Calculated properties

Formula  Space group  Method  Result
KNa2Ni3O6  Cm  r²SCAN+U  ΔH_f -1.30 eV per atom
Cs2KScF6  Fm-3m  r²SCAN0  ΔH_f -3.67 eV per atom
Fe4Cs7As4Br5  P4/mmm  r²SCAN  ΔH_f -1.19 eV per atom
Sr2TaMoO6  I4/m  r²SCAN+U  cell volume per atom 13.1 Å³/atom